- Ti2V8GeSi5 in P1: HSE06 hybrid DFT near-Fermi-level density of states (DOS, window half-width ≈ 0.4 eV) 0.560 states/eV per atom
- Ti5Ni3 in P4/mmm, Mn substituting for Ti (14-fold site), 1 in 20: DFT-LDA near-Fermi-level density of states (DOS, window half-width ≈ 0.4 eV) 1.099 states/eV per atom
- HfFeP in Pnma, carbon substituting for phosphorus (C<sub>P</sub>), 1-in-8 replacement: DFT (PBEsol) near-Fermi-level density of states (DOS, window half-width ≈ 0.4 eV) 0.686 states/eV per atom
- Sn<sub>2</sub>Si<sub>6</sub>C<sub>7</sub>Ge in R3m, neutral tin vacancy (V<sub>Sn</sub>) (site 1 of 2), 48 atoms per supercell: GFN1-xTB (tight binding) near-Fermi-level density of states (DOS, window half-width ≈ 0.4 eV) 0.204 states/eV per atom
- Hf<sub>2</sub>Zr<sub>2</sub>C<sub>3</sub>O in R-3m, sulfur substituting for oxygen (S<sub>O</sub>), 1-in-4 replacement: r2SCAN meta-GGA near-Fermi-level density of states (DOS, window half-width ≈ 0.4 eV) 0.293 states/eV per atom
- CaPd<sub>6</sub>Sn<sub>6</sub> in C2/m: r2SCAN meta-GGA near-Fermi-level density of states (DOS, window half-width ≈ 0.4 eV) 0.398 states/eV per atom
- WV2O6 in P42/mnm, In substituting for W, 1 in 4: HSE06 hybrid DFT near-Fermi-level density of states (DOS, window half-width ≈ 0.4 eV) 0.054 states/eV per atom, spin polarization near the Fermi level 99.99 %, cell spin magnetic moment 13 Bohr magnetons, maximum site-projected spin moment 1.603 Bohr magnetons
- GeSiC in P1, lead substituting for germanium (Pb<sub>Ge</sub>) (site 3 of 4), 1-in-8 replacement: r²SCAN+SOC near-Fermi-level density of states (DOS, window half-width ≈ 0.4 eV) 0.129 states/eV per atom
- Ba<sub>3</sub>FeSb<sub>2</sub>O<sub>6</sub> in P-3m1, neutral antimony vacancy (V<sub>Sb</sub>), 36 atoms per supercell: DFT (PBEsol) (remark: not the ground state) near-Fermi-level density of states (DOS, window half-width ≈ 0.4 eV) 0.341 states/eV per atom, spin polarization near the Fermi level -37.73 %, cell spin magnetic moment 11.73 Bohr magnetons, maximum site-projected spin moment 3.299 Bohr magnetons
- Mg<sub>4</sub>Pd<sub>3</sub>In in P4/mmm, neutral magnesium-on-indium antisite defect (Mg<sub>In</sub>), 32 atoms per supercell: r2SCAN meta-GGA near-Fermi-level density of states (DOS, window half-width ≈ 0.4 eV) 0.328 states/eV per atom
- TaTiNb<sub>16</sub> in C2/m: mBEEF near-Fermi-level density of states (DOS, window half-width ≈ 0.4 eV) 1.391 states/eV per atom
- La<sub>2</sub>AuSb<sub>4</sub> in P-4m2: HSE06 hybrid DFT near-Fermi-level density of states (DOS, window half-width ≈ 0.4 eV) 0.331 states/eV per atom